Computed values

- TiSi2 in Cmcm, dissolved K, rich limits set by the pure elements or spontaneous vacancies, ignoring other compounds: PBEsol on r2SCAN geometries (remark: the same calculation in r2SCAN missed its lab check) equilibrium activation energy for diffusion by the Si vacancy mechanism, relative to its most stable site (Ti-rich limit) 0.48 eV, Q (V_Si mechanism, equilibrium, Si-rich, from the most stable site) 2.94 eV
- corundum (aluminum oxide), Ag<sub>i</sub> center, net magnetization 0 μB (q = +1), 1 μB (q = 0): HSE06 (remark: the same atoms are lower as another defect; one charge is never the lowest (negative U); such energies were too low in their lab check) E<sub>abs</sub> for electron photoemission to the conduction band from q = 0 (vertical) 2.80 eV, vertical emission energy for radiative capture of a hole by the defect in charge state 0 5.32 eV
- InP in F-43m, In on P's site at the P core of the 30° Shockley partial, Burgers vector 1/6⟨112⟩, line along ⟨110⟩, glide plane (111), core structure: glide set, with its core atoms paired along the line, one defect per 16.7 Å of line: r2SCAN d<sub>NN</sub>(In), bulk, q = +1 2.83 Å, q_Löwdin(In), bulk, defect charge +1 -0.04 e, Hirshfeld magnetic moment of In in the bulk in charge state +1 0.80 μB
- a-SiO<sub>2</sub> terminated by OH at an areal density of 4.1 nm⁻², band of the antisymmetric C-H stretch of CH3 bonded to C (2 modes per cell) at the reacting site after the step O-H* + (O)2Hf(NEtMe)2* → (O)3Hf(NEtMe)* + HNEtMe (earlier: Hf(NEtMe)4 binds at O-H and loses NEtMe as HNEtMe, then the grafted group loses NEtMe as HNEtMe to another O-H), in-plane cell area of 1.5 nm²: rev-vdW-DF2 (remark: not checked against measurements; one small patch, and a learned potential made the glass; the product may have lower forms) infrared intensity I<sub>⊥</sub> (per cell, field perpendicular to the surface plane) 20 km/mol
- amorphous gallium-zinc oxide (1:1 Ga:Zn), O atom (neighbours Ga at 1.83 Å (which has 4 O), Zn at 1.92 Å (3 O), Zn at 1.92 Å (4 O); 2.86 Å from the defect) at an O vacancy (charge 0; the missing O was bonded to 1 Ga and 2 Zn; nearest metals Ga at 1.5 Å, Zn at 1.6 Å, Zn at 1.7 Å, Zn at 3.5 Å and Zn at 3.6 Å): r2SCAN ΔSCF (remark: not checked against measurements; a learned potential made the glass) core-electron binding energy shift ΔCEBE of O 1s from the O mean in the defect-free film -0.29 eV
- amorphous indium-gallium oxide (3:1 In:Ga), O atom (neighbours In at 2.13 Å (which has 6 O), In at 2.14 Å (5 O), In at 2.19 Å (6 O), In at 2.20 Å (7 O)), melt-quench model no. 7, without defects, 1 eV smearing, energy calibration from the experimental ZnO peak position: r2SCAN with half a core hole (remark: not checked against measurements; a learned potential made the glass) O K-edge absorption cross section at the 1st of 3 peaks 1.27 Mb, absolute height of the 2nd of 3 peaks in the oxygen K-edge absorption spectrum 0.91 Mb, photoabsorption cross-section σ at the 3rd of 3 O K-edge peaks 0.81 Mb
- HfO<sub>2</sub> on In<sub>3</sub>GaZn<sub>2</sub>O<sub>8</sub> (both amorphous), Zn atom (bonded to 4 O at 1.90 to 2.12 Å; 4.0 Å from the defect's centre; 2.1 Å into the amorphous In3GaZn2O8 from the interface) at an O vacancy with added 2 H (charge +4; 0.7 Å into the amorphous HfO2 from the interface) in a stack: HSE06 ΔSCF (remark: atoms' shifts narrowly missed their lab check; one small model of the interface; includes a wider rearrangement of the stack; the passivant doesn't stay bonded at the defect) Zn 2p CLS vs. the same atom with the defect absent 0.86 eV
- amorphous In-Ga oxide (In:Ga = 1:2), In atom (bonded to 5 O; 2.95 Å from the defect) at interstitial H (charge -1; as H on metal; nearest metals In at 1.8 Å, Ga at 2.3 Å, Ga at 2.5 Å, In at 3.0 Å and In at 3.1 Å): LAK on r2SCAN geometries (remark: such values missed their lab check, which had only other elements; a learned potential made the glass; usually not the lowest form at this charge; the sign means little, as η is near 1) ¹¹⁵In NQCC (C_Q) 305 MHz
- Si(100)-2×1 with the dangling bond of every dimer atom saturated by one H, etch step H2O2(g) → H2O (near the surface, with no covalent bond to it) + O (on the site's neighbour Si and a further Si), with the surface's Si-Si parted (the first reaction of H2O2 near the Si-Si back bond of (*Si)2(*SiH)SiH; biaxially strained by -2%), simulation cell of 1.14 nm²: r2SCAN+rVV10 zero-point vibrational energy (ZPVE) correction to the barrier height from the adsorbed state -0.08 eV, zero-point vibrational energy (ZPVE) contribution to the transition state energy relative to isolated reactants -0.04 eV, ZPE correction to the reactant adsorption energy 0.04 eV
- one silicon atom on suspended defect-free monolayer 1H-WSe<sub>2</sub>: rev-vdW-DF2 on r2SCAN+rVV10 geometries (remark: r2SCAN+rVV10 missed the one such barrier measured; bonds of the sheet break open; new bonds form within the sheet; partly strain, at r2SCAN+rVV10's lattice constant) energy of the penetration transition state with respect to the isolated atom 0.22 eV
- adsorbate-free RuAl(110), ordered monolayer of the amine C12H27N (R-NH2 → RNH2*, R = dodecyl), Γ = 5.32 molecules nm⁻², 2/cell: rev-vdW-DF2 (remark: this kind of calculation missed its lab check; r2SCAN+rVV10's magnetism here may be an artefact) film thickness from the topmost atom of the uncoated substrate to the topmost atom of the monolayer, ignoring hydrogen 16.2 Å
- zinc-blende GaSb in F-43m, O on Sb's site, net spin 0 μB at charge +1 and 1 μB at charge 0: DD-r2SCAN (remark: one charge is never the lowest (negative U)) charge-state transition level (+/0) referenced to the VBM 0.43 eV, charge-state transition level (+/0) under the CBM 0.27 eV
- Ru atom inserted into amorphous ZrSiO<sub>4</sub>, defect charge +2, energetically preferred site of each cell, arithmetic mean over cells: r2SCAN (remark: a learned potential made the glass) Q<sub>B</sub>(Ru) 1.23 e, total magnetization 3 μB
- reaction Ru(tmm)(CO)3* → Ru(tmm)(CO)2* + CO* on Ru(0001) precovered with 7.5 CO per nm², 1.59 nm² cell, tmm: trimethylenemethane: r2SCAN+rVV10//rev-vdW-DF2 (remark: the same calculation in rev-vdW-DF2 missed its lab check on clean surfaces' barriers; an earlier saddle may be higher; the clean surface's value is doubtful) coverage-induced shift of the transition-state energy from its clean-surface value, both relative to the gas phase 0.62 eV
- amorphous HfO2 with 6.7 OH per nm², band of the torsion of OH bonded to Hf (one mode per cell) at the reacting site before the step O-H* + MoO2Cl2 → O-MoO2Cl* + HCl, 1.2 nm² cell: PBEsol (remark: not checked against measurements; one small patch, and a learned potential made the glass) infrared intensity I<sub>⊥</sub> (per cell, field perpendicular to the surface plane) 24 km/mol
- dititanium nitride in P4<sub>2</sub>/mnm, no. 136, B at a vacancy trap on the N sublattice, B coordinated by 6 Ti, vacancy formation energy included, B from B<sub>2</sub>H<sub>6</sub> releasing H<sub>2</sub>, removed N referenced to elemental N: r2SCAN (remark: not checked against measurements) heat of solution without zero-point correction 3.26 eV, E<sub>sol</sub> (with ZPE) 2.93 eV
- a (111) superlattice of rock-salt MgO and CaO, 2 and 2 cation planes in turn, stress-free, space group R-3m, pseudocubic axes a ≤ b ≤ c, single domain at 0 K and fixed strain: LDA (remark: not checked against measurements; r2SCAN+rVV10 misses the rise in permittivity seen in real (Be,Mg)O films) ε<sub>r</sub> (E ⊥ layers, between ±1 MV/cm) 12.9, polarization change ΔP<sub>⊥</sub> under 1 MV/cm applied normal to the layers 1.06 μC/cm2, energy storage density at 1 MV/cm perpendicular to the layers 0.53 J/cm³
- bare Al(111), Co atom (in C6H5CoO; bonded to 6 C, and to 3 Al of the surface) of the adsorbed product of the step CoCp(CO)2 → Co(C5H5)(CO)* + CO*, coverage 0.91 per nm²: r2SCAN+rVV10 (remark: the product may have lower forms) shortest Co–C bond length 1.70 Å, max. Co-C bond distance 2.13 Å, closest Co–Al contact distance to the surface 2.53 Å, maximum bond length r<sub>max</sub>(Co–Al_surf) 2.67 Å, height along the surface normal, measured from the adsorbate-free slab's topmost heavy atom 2.2 Å
- Mo(acac)3 adsorbed on Mo(110) precovered with 24.0 B per nm², 1.75 nm² cell, acac: acetylacetonate: optB88-vdW//rev-vdW-DF2 (remark: the same calculation in rev-vdW-DF2 missed its lab check on clean surfaces; the search may have missed a lower arrangement of the layer) energy of adsorption (negative = exothermic) -2.31 eV
- gas-phase reaction TaCl<sub>5</sub> + CH<sub>3</sub>SH → Ta(CH<sub>3</sub>S)Cl<sub>4</sub> + HCl: transition-state theory with Eckart tunneling on ωB97M-V//ωB97X-D3(BJ) (remark: this method missed its lab check on rates) log₁₀ of the second-order rate constant (cm³ molecule⁻¹ s⁻¹) in the infinite-pressure limit at 100 °C -18.1, log₁₀ of the second-order rate constant (cm³ molecule⁻¹ s⁻¹) in the infinite-pressure limit at 200 °C -17.3, log₁₀ of the second-order rate constant (cm³ molecule⁻¹ s⁻¹) in the infinite-pressure limit at 300 °C -16.7, log₁₀ of the second-order rate constant (cm³ molecule⁻¹ s⁻¹) in the infinite-pressure limit at 400 °C -16.2
- m-zirconium dioxide, Ni<sub>Zr</sub> center, spin magnetic moments of 2 and 1 μB in charge states +2 and +1, respectively, metastable in charge state +1: HISS (remark: the same atoms are lower as another defect; such values missed their lab check) vertical emission energy for radiative electron capture at charge state +2 3.87 eV
- Pt(111) surface, no adsorbates or surface termination groups, reaction Pt(MeCp)Me3 → Pt(MeCp)Me2* + Me* (dissociative adsorption), A = 1.07 nm² per surface cell: rev-vdW-DF2//r2SCAN+rVV10 (remark: not checked against measurements; its electronic state is in doubt) overall reaction energy, from the separated reactants to the product -2.05 eV
- reactant adduct in the vapor-phase protolysis step HfFI<sub>3</sub> + HF → HfF<sub>2</sub>I<sub>2</sub> + HI, S = 0: ωB97X-D3(BJ) H–I distance (bond formed in the reaction) 2.52 Å, H-I MBO (bond formed on reaction) 0.09
- wurtzite gallium(III) nitride in P6<sub>3</sub>mc, no. 186, Fe<sub>i</sub> center, defect conc. 1E20/cm3, q = +2, 4 unpaired e⁻, directional avg., excl. free-carrier scattering: r2SCAN + T-matrix and Boltzmann transport (remark: this method missed its lab check on dopants that give free carriers; the defect's scattering is probably a little low; leaves out scattering by the defect's spin or reorientation) κ<sub>L</sub> reduction at 300 K 62 %, increase in thermal resistivity at 300 K 6.9 m K/kW